Compound  Space group  Case  Theory  Remark  Result
orthorhombic Hf1 N2 Ti2  Immm  -  vdW-DF3-opt2  -  average DOS within approximately ±0.2 eV of the Fermi level 0.402 states/eV per atom
BaCrNiAs2  I-4m2  +3.6% biaxial strain in the (100) plane, other dimensions held  DFT (LDA)  -  average DOS within approximately ±0.2 eV of the Fermi level 0.607 states/eV per atom; spin polarization near the Fermi level 77.29 %; highest spin magnetic moment among all atomic sites 2.207 Bohr magnetons
rhombohedral C3 Si4 Sn3  R3m  +3% (0001) biaxial strain  HISS  doubtful  average DOS within approximately ±0.2 eV of the Fermi level 0.046 states/eV per atom; strain energy per atom 21.56 meV atom⁻¹
cubic Co2 Nb1 Zn1  Fm-3m  +2.4% (001) biaxial strain  DFT (LDA)  -  average DOS within approximately ±0.2 eV of the Fermi level 0.882 states/eV per atom; mean Fermi speed 2.437 10⁵ m/s; highest spin magnetic moment among all atomic sites 0.000 Bohr magnetons
tetragonal Sn2 Y1 Zn1  P4/nmm  -  rev-vdW-DF2  -  average DOS within approximately ±0.2 eV of the Fermi level 0.425 states/eV per atom
trigonal Co2 Ge2 Sn1  P-3m1  -  SCAN  -  average DOS within approximately ±0.2 eV of the Fermi level 0.486 states/eV per atom
orthorhombic Ru5 V1  Cmmm  -  HISS  -  average DOS within approximately ±0.2 eV of the Fermi level 0.711 states/eV per atom
orthorhombic Mg1 Y1 Zn4  Immm  -  hybrid DFT (HSE06)  -  average DOS within approximately ±0.2 eV of the Fermi level 0.350 states/eV per atom
rhombohedral N2 Sr1 Ta1  R-3m  -  SG4  -  average DOS within approximately ±0.2 eV of the Fermi level 0.338 states/eV per atom; mean Fermi speed 5.850 10⁵ m/s; polarization-averaged intraband plasma energy 5.247 eV; ωp (basal plane) 5.605 eV; intraband plasma energy for polarisation parallel to the c axis 4.444 eV; ρ0λ averaged over transport directions 11.83 10⁻¹⁶ Ω m²
TaV3In2C2  P3m1  -  MS2  -  average DOS within approximately ±0.2 eV of the Fermi level 0.643 states/eV per atom
Zr6PtAg  Pm-3  -  TM  -  average DOS within approximately ±0.2 eV of the Fermi level 1.166 states/eV per atom
Ge9C  R3m  -  DFT (r2SCAN)  -  average DOS within approximately ±0.2 eV of the Fermi level 0.064 states/eV per atom